First-principles data

Within r2SCAN+rVV10, NiVTeS3 in P4mm is found to have a highest magnetic moment on any atom of 1.72 μ_B, a μ_0M_s of 0.09 T, a Fermi-level spin polarization magnitude of 38 % and a min(E_non-FM) − EFM of -132 meV per magnetic atom.
NaTlBr4(10-1) in P2_1/c was studied in r2SCAN+rVV10, where its surface energy equals 0.19 J/m2.
Within optB88-vdW, Nb2SeS2 in P2_1/m is found to have a calculated band gap of 0.00 eV.
InTaF8 in P-3c1 was studied in r2SCAN+rVV10, where its E_f equals -3.23 eV atom⁻¹.
Within r2SCAN+U, MgFe4O5 in P-1 is found to have a calculated density of 5.38 g/cc and an energy relative to competing phases of 23 meV atom⁻¹.
SrInRhO4 in Pmc21 was studied in DFT-r2SCAN, where its energy relative to competing phases equals 14 meV atom⁻¹ and its crystal binding energy relative to isolated atoms equals 4.91 eV atom⁻¹.
Y2HfSi in Pbcm was studied in DFT-r2SCAN (remark: the magnetic order is undecided), where its highest magnetic moment on any atom equals 0.41 μ_B, its μ_0M_s equals 0.07 T, its Fermi-level spin polarization magnitude equals 4 % and its min(E_non-FM) − EFM equals 1 meV per magnetic atom.
PtInS4 in P-3 was studied in r2SCAN+rVV10, where its V/N equals 22.8 Å³ per atom.
YTi15O24 in R-3 was studied in r2SCAN+U, where its V/N equals 11.3 Å³ per atom.
Within DFT-r2SCAN, Sc2Be3SiC4 in P-3m1 is found to have a magnetic moment per atom of 0.00 μB/atom.
Within r2SCAN+rVV10, LuMgTiH7 in C2/m (remark: the magnetic order is undecided) is found to have a highest magnetic moment on any atom of 0.33 μ_B, a μ_0M_s of 0.05 T, a Fermi-level spin polarization magnitude of 15 % and a min(E_non-FM) − EFM of 0.0 meV per magnetic atom.
Within r2SCAN+U, Fe2Mo2O9 in Cmc2_1 is found to have a net magnetization after relaxing the spin orientations of 0.00 T and a net moment per magnetic atom from an unconstrained noncollinear calculation of 0.00 μ_B.
Within DFT-r2SCAN, In3WN5 in P6_3/mmc is found to have a magnetic moment per atom of 0.00 μB/atom.
The (301) surface of TiAg4 in I4/m was studied in DFT-r2SCAN, where its WF equals 3.90 eV.
Within DFT-r2SCAN, BaMn2N2 in P2_1/m is found to have a calculated density of 5.97 g/cc, an energy relative to competing phases of -2 meV atom⁻¹ and a crystal binding energy relative to isolated atoms of 4.29 eV atom⁻¹.
NiS in P6_3/mmc was studied in DFT-HSE06, where its calculated direct band gap equals 2.46 eV.